Task: estimate the DFT-r2SCAN result for Pd12AlSb3 (P4/mmm).
Answer: L* (CIELAB colour) 84, redness (a*) -1, CIELAB b* 2 and CIELAB chroma 2

Q: What does DFT-r2SCAN give for La2C2Te (C2/c)?
A: The L* (CIELAB colour) is 61, the redness (a*) is 9, the CIELAB b* is 17 and the CIELAB chroma is 19.

Task: estimate the DFT-r2SCAN result for Ti5Al (P-62m).
Answer: L* (CIELAB colour) 80, redness (a*) 1, CIELAB b* 0.00 and CIELAB chroma 1

Q: What does r2SCAN+rVV10 give for AsP (P21/m)?
A: The L* (CIELAB colour) is 65, the redness (a*) is 0.00, the CIELAB b* is -2 and the CIELAB chroma is 2.

Task: estimate the DFT-r2SCAN result for Y2Ru4Ge3P (P4mm).
Answer: L* (CIELAB colour) 72, redness (a*) -3, CIELAB b* 6 and CIELAB chroma 7

Task: estimate the DFT-r2SCAN result for Ir2PdAl3 (P4/mmm).
Answer: L* (CIELAB colour) 76, redness (a*) 0.00, CIELAB b* 11 and CIELAB chroma 11

Task: estimate the DFT-r2SCAN result for HoGa2 (P6/mmm).
Answer: L* (CIELAB colour) 74, redness (a*) 2, CIELAB b* 4 and CIELAB chroma 4

Task: estimate the DFT-r2SCAN result for HfTi5 (Immm).
Answer: L* (CIELAB colour) 81, redness (a*) 0.00, CIELAB b* 4 and CIELAB chroma 4

Task: estimate the DFT-r2SCAN result for Rb2Na(CO3)2 (R-3m).
Answer: L* (CIELAB colour) 25, redness (a*) 32, CIELAB b* 7 and CIELAB chroma 33

Q: What does DFT-r2SCAN give for Sr2Cu2Zn15 (R-3m)?
A: The L* (CIELAB colour) is 86, the redness (a*) is -1, the CIELAB b* is 0.00 and the CIELAB chroma is 1.

Q: What does DFT-r2SCAN give for Y6Au2Se3S (C2/m)?
A: The L* (CIELAB colour) is 68, the redness (a*) is 1, the CIELAB b* is 12 and the CIELAB chroma is 12.

Q: What does DFT-r2SCAN give for Ti4Mn3Al (P4/mmm)?
A: The L* (CIELAB colour) is 79, the redness (a*) is -1, the CIELAB b* is 0.00 and the CIELAB chroma is 1.

Q: What does r2SCAN+rVV10 give for La4As3Se (I4/mmm)?
A: The L* (CIELAB colour) is 62, the redness (a*) is 0.00, the CIELAB b* is 1 and the CIELAB chroma is 1.

Q: What does DFT-r2SCAN give for V6FeGa (Pm-3)?
A: The L* (CIELAB colour) is 84, the redness (a*) is 0.00, the CIELAB b* is 5 and the CIELAB chroma is 5.

Task: estimate the DFT-r2SCAN result for Sr4IrZn3 (Pmm2).
Answer: L* (CIELAB colour) 78, redness (a*) 0.00, CIELAB b* 4 and CIELAB chroma 4

Q: What does DFT-r2SCAN give for YNbCo4B4 (P4/mmm)?
A: The L* (CIELAB colour) is 76, the redness (a*) is 2, the CIELAB b* is 3 and the CIELAB chroma is 4.